We ran r2SCAN on an In atom (bonded to 4 O; to 5 O without the defect; 3.42 Å from the defect) at an O vacancy holding two H (charge 0; as two H on metals; the missing O was bonded to 1 In, 1 Ga and 2 Zn; nearest metals Ga at 1.9 Å, Zn at 2.2 Å, In at 2.4 Å, Zn at 2.5 Å and Ga at 3.5 Å) in amorphous InGaZnO4 (cooled at 3 K/ps) (remark: not checked against measurements; a learned potential made the glass; with the core hole its sign may differ) and found that its initial-state In 1s binding-energy shift (relative to its element's mean in the defect-free film) is -0.06 eV and its initial-state In 1s binding-energy shift (relative to the same atom without the defect) is 0.08 eV.